Simulation summary

compound, case, method, remark, result
a free-standing (101) film of 8 cation layers cut from polar orthorhombic (Pca21) HfO2, "polar axis c, with 1 H2O taken up on each face and 1 × (H⁺ taken off on the positive face and H⁺ added on the negative face) per 36 Å² cell", PBEsol on r2SCAN+rVV10 geometries, not checked against measurements; the bare film is only metastable, H2O adsorption energy per cell relative to the bare film (negative = favorable) -5.031 eV
nitrogen on the silicon site near the SiO2/silicon(001) interface, "1.5 Å into Si from interface 2, site bonded to 2 O and 2 Si", r2SCAN, one site in one model; a nearby site is lower; a lower state of another sort isn't counted; includes a wider rearrangement of the stack; its rebonding leaves an atom further out short of a bond; the same calculation in HSE06 missed its lab check, effective correlation energy U_eff at charge state 0 0.46 eV; effective correlation energy U_eff at charge state -1 3.33 eV; effective correlation energy U_eff at charge state -2 -2.36 eV